DFT results

| compound | space group | case | method | remark | result | measured |
|---|---|---|---|---|---|---|
| TiPd7 | I4/mmm | ε_biax = +2.4% in the (100) plane | PET-OMAD-S (machine-learned potential) | without LO-TO splitting | highest optical phonon frequency at Γ 224 cm-1 | - |
| CdSn2As2 | R-3m | +1.5% shear deformation between [11-20] and [1-100] | PBEsol | - | calculated VBM–CBM gap 0.00 eV | - |
| InSnSb | F-43m | lattice parameters set to InSnBi values | MS2 | - | density of states within about 0.2 eV of the Fermi energy 0.451 states/eV per atom; average vF 6.772 10⁵ m/s | - |
| LiCa4Ga3N6 | Im-3m | - | PBEsol | - | stiffness matrix element C44 29.57 GPa; isotropic Poisson ratio (VRH) 0.282; longitudinal acoustic velocity (polycrystalline average) 5.731 km s⁻¹; vt (polycrystal) 3.157 km s⁻¹; elastic-constant Debye temperature TD 419.0 K | - |
| rocksalt sodium bromide | - | - | PBEsol | - | VRH shear modulus G 12.20 GPa; Young's modulus (Voigt–Reuss–Hill average) 30.81 GPa; stiffness matrix element C11 45.95 GPa; stiffness matrix element C12 9.52 GPa; stiffness matrix element C44 9.28 GPa | shear modulus 11.41 GPa (rock salt, 300 K, Hill average of single-crystal constants, ultrasonic pulse), Young's modulus 29 GPa, C11 38.7 GPa (rock-salt, single crystal, 293 K), C12 9.7 GPa (rock-salt, single crystal, 293 K), C44 9.98 GPa (cubic, single crystal, 300 K) |
| SrSnO3 | Imma | +2.25% shear strain between [010] and [100] | r2SCAN | without LO-TO splitting | highest optical phonon frequency at Γ 763 cm-1 | - |
| CrB-type ScSi | Cmcm | -1% uniaxial strain along [010] | r2SCAN | - | d_max from Sc to its first coordination shell 2.938 Å; average transverse strain 0.144 % | - |
| V2In | I4/mmm | ε_biax = -1% in the (001) plane | N12 | - | density of states within about 0.2 eV of the Fermi energy 0.710 states/eV per atom; average vF 3.474 10⁵ m/s; total energy per atom referenced to zero strain 2.590 meV/atom; average in-plane stress (tensile positive) -2.508 GPa | - |
| Ag3BiS2Te2 | C2 | - | r2SCAN | - | mean atomic volume 29.1 Å³/atom | - |
| CaSiGeO5 | C2/c | - | r2SCAN | - | mean atomic volume 10.8 Å³/atom | - |
| L12 MnNi3 | Pm-3m | -0.8% biaxial strain in the (001) plane | HSE12s | - | density of states within about 0.2 eV of the Fermi energy 0.316 states/eV per atom; DOS spin polarization near EF -40.31 %; largest single-site spin moment (m_max) 4.221 μB; total energy per atom referenced to zero strain -29.07 meV/atom; average in-plane stress (tensile positive) 5.048 GPa | unstrained MnNi3 (Pm-3m): ordered moment 3.2 μB (for Mn, ordered alloy) |
| Mn2SnSe4 | Cmmm | - | PBEsol+DMFT | - | largest long-lived d-shell local moment in the paramagnetic state 4.462 μB; maximum equal-time d-shell moment 4.508 μB | - |